Computed values

Calculations on SrNa6I8 (Fm-3m, #225) with r2SCAN+rVV10 yield an I 5p orbital occupancy per atom of 5.7 and a normalized first moment of the occupied I 5p projected density of states about the VBM of -0.97 eV.
Calculations on Rh2LaCa (P4/mmm, #123) with r²SCAN yield a La 5d orbital occupancy per atom of 2.3, a mean energy of the filled lanthanum 5d states measured from the Fermi level of -2.28 eV, a La 4f orbital occupancy per atom of 0.2, a mean energy of the filled lanthanum 4f states measured from the Fermi level of -1.65 eV, a Rh 4d orbital occupancy per atom of 8.6 and a mean energy of the filled rhodium 4d states measured from the Fermi level of -1.87 eV.
Calculations on C11H6As2Fe3O9 (Cmc21) with r2SCAN+rVV10 yield a Fe 3d orbital occupancy per atom of 6.9, a normalized first moment of the occupied Fe 3d projected density of states about the VBM of -1.83 eV, a H 1s orbital occupancy per atom of 0.6, a normalized first moment of the occupied H 1s projected density of states about the VBM of -5.27 eV, a C 2p orbital occupancy per atom of 2.4 and a normalized first moment of the occupied C 2p projected density of states about the VBM of -5.59 eV.
With r²SCAN, we obtain for AuCuHf4 (P4/mmm, #123) a Hf 5d orbital occupancy per atom of 3.1, a mean energy of the filled hafnium 5d states measured from the Fermi level of -1.85 eV, a Cu 3d orbital occupancy per atom of 9.6, a mean energy of the filled copper 3d states measured from the Fermi level of -3.47 eV, an Au 5d orbital occupancy per atom of 9.5 and a mean energy of the filled gold 5d states measured from the Fermi level of -5.41 eV.
With r²SCAN, we obtain for Pd2ThY (Amm2, #38) a Pd 4d orbital occupancy per atom of 9.2 and a mean energy of the filled palladium 4d states measured from the Fermi level of -3.74 eV.
With r2SCAN+rVV10, we obtain for YbKAsS4 (P2_1/m, #11) a K 3p orbital occupancy per atom of 6.0, a normalized first moment of the occupied K 3p projected density of states about the VBM of -15.01 eV, an Yb 5d orbital occupancy per atom of 1.5, an Yb 4f orbital occupancy per atom of 13.7, a normalized first moment of the occupied Yb 4f projected density of states about the VBM of -0.39 eV and an As 4s orbital occupancy per atom of 0.6.
With r²SCAN, we obtain for GaCuNiMn (F-43m, #216) a Ga 4s orbital occupancy per atom of 1.3, a mean energy of the filled gallium 4s states measured from the Fermi level of -7.58 eV, a Ga 4p orbital occupancy per atom of 3.0 and a mean energy of the filled gallium 4p states measured from the Fermi level of -3.87 eV.
With r²SCAN, we obtain for Sn4ZnRh3Sr2 (P-4m2, #115) a Rh 4d orbital occupancy per atom of 8.6, a mean energy of the filled rhodium 4d states measured from the Fermi level of -2.20 eV, a Zn 3d orbital occupancy per atom of 10, a mean energy of the filled zinc 3d states measured from the Fermi level of -7.65 eV, a Sn 5s orbital occupancy per atom of 1.5 and a mean energy of the filled tin 5s states measured from the Fermi level of -7.72 eV.
With r²SCAN, we obtain for In2CuHf (P4/mmm, #123) a Hf 5d orbital occupancy per atom of 3.3, a mean energy of the filled hafnium 5d states measured from the Fermi level of -2.08 eV, a Cu 3d orbital occupancy per atom of 9.7, a mean energy of the filled copper 3d states measured from the Fermi level of -2.87 eV, an In 5s orbital occupancy per atom of 1.0 and a mean energy of the filled indium 5s states measured from the Fermi level of -6.20 eV.
With r²SCAN, we obtain for Fr3LuP2O8 (P-3m1, #164) an O 2p orbital occupancy per atom of 5.1 and a normalized first moment of the occupied O 2p projected density of states about the VBM of -2.29 eV.
With r²SCAN, we obtain for Pt2B (Pnma, #62) a Pt 5d orbital occupancy per atom of 8.9, a mean energy of the filled platinum 5d states measured from the Fermi level of -3.86 eV, a B 2p orbital occupancy per atom of 2.4 and a mean energy of the filled boron 2p states measured from the Fermi level of -5.40 eV.
With r²SCAN, we obtain for In4NiCoSc2 (Amm2, #38) a Sc 3d orbital occupancy per atom of 1.8, a mean energy of the filled scandium 3d states measured from the Fermi level of -1.68 eV, a Co 3d orbital occupancy per atom of 8.0, a mean energy of the filled cobalt 3d states measured from the Fermi level of -1.49 eV, a Ni 3d orbital occupancy per atom of 8.9 and a mean energy of the filled nickel 3d states measured from the Fermi level of -1.79 eV.